Simulation summary

DFT (r2SCAN) gives InAuO<sub>2</sub> in R-3m (temperature: 300, carriers: electrons, doping: 19) a ratio of the maximum n-type power factor along the best axis to the worst-axis power factor at the same carrier concentration (AMSET, 300 K) of 1.1, a peak n-type ZT at 300 K with an assumed lattice thermal conductivity of 0.15, an electron DP constant of 7.2 eV, an ε<sub>inf</sub> specified in the AMSET settings of 5.8 and a DC dielectric constant specified in the AMSET settings of 9.1.

DFT (r2SCAN) predicts that AlIrFeTi in F-43m (temperature: 300, carriers: electrons, doping: 19) has a ratio of the maximum n-type power factor along the best axis to the worst-axis power factor at the same carrier concentration (AMSET, 300 K) of 1.0, a peak n-type ZT at 300 K with an assumed lattice thermal conductivity of 1.52, an electron DP constant of 2.3 eV, an ε<sub>inf</sub> specified in the AMSET settings of 28.5, a DC dielectric constant specified in the AMSET settings of 44.7 and a ħω_po of 44 meV.

DFT (r2SCAN) predicts that LiMgPdSn-type AlCoFeTi (temperature: 300, carriers: electrons, doping: 19) has a ratio of the maximum n-type power factor along the best axis to the worst-axis power factor at the same carrier concentration (AMSET, 300 K) of 1.0, a peak n-type ZT at 300 K with an assumed lattice thermal conductivity of 2.23, an electron DP constant of 1.5 eV, an ε<sub>inf</sub> specified in the AMSET settings of 35.6, a DC dielectric constant specified in the AMSET settings of 53.0 and a ħω_po of 45 meV.

DFT (r2SCAN) gives cubic Hf<sub>3</sub>N<sub>4</sub> in I-43d (temperature: 300, carriers: electrons, doping: 19) a ratio of the maximum n-type power factor along the best axis to the worst-axis power factor at the same carrier concentration (AMSET, 300 K) of 1.0, a peak n-type ZT at 300 K with an assumed lattice thermal conductivity of 0.43, an electron DP constant of 1.2 eV, an ε<sub>inf</sub> specified in the AMSET settings of 10.1 and a DC dielectric constant specified in the AMSET settings of 40.1.

DFT (r2SCAN) gives sulvanite-type VCu<sub>3</sub>Te<sub>4</sub> (temperature: 300, carriers: electrons, doping: 19) a ratio of the maximum n-type power factor along the best axis to the worst-axis power factor at the same carrier concentration (AMSET, 300 K) of 1.0, a peak n-type ZT at 300 K with an assumed lattice thermal conductivity of 0.82, an electron DP constant of 1.2 eV and an ε<sub>inf</sub> specified in the AMSET settings of 10.7.